Calculated properties

compound & theory & remark & energy change in the hop [eV] \\
\hline
Si jump around site 16 (Si-O-Si bond angles of 140° and 162°) along O-Si⁴⁺-O in Si(001)/SiO$_2$ interface model A & r2SCAN (CP2K, on a learned potential's structure, basis: DZVP, repeats: 2x2x1) & - & 1.40 \\
Si(1+)→Si(2+)→O diffusion step of As (Si(110)/SiO$_2$ interface, model C, entry 38, r(Si-Si) = 2.36 Å, θ(Si-O-Si) = 139°, ε = -1.2%) & PET-MAD (a learned potential, repeats: 2x2x1) & - & 0.600 \\
B hopping along Si⁰-Si²⁺-O at a Si(110)/SiO2 interface, model A (entry 2: Si-Si 2.34 Å, Si-O-Si 128°) with charge +1 & hybrid DFT (HSE06) & the structure didn't stay intact & -1.24 \\
P hopping along Si⁰-Si³⁺-O at a Si(001)/SiO2 interface, model A (entry 5: Si-Si 2.33 Å, Si-O-Si 131°) & hybrid DFT (HSE06) & - & 2.64 \\
Si hopping along Si⁴⁺-S(for O)-Si⁴⁺ in amorphous SiO2, model B (across 9: Si-O-Si 129°) at -3.9% strain with charge +1 & HSE06 (VASP, on a learned potential's structure) & - & 0.260 \\
germanium diffusing via Si⁰–Si³⁺–O at the SiO$_2$/Si(110) interface (model A, entry 13, Si–Si bond length 2.39 Å, Si–O–Si bond angle 137°) & HSE06 (VASP, on relaxed structures, arrangements: 3) & - & 0.530 \\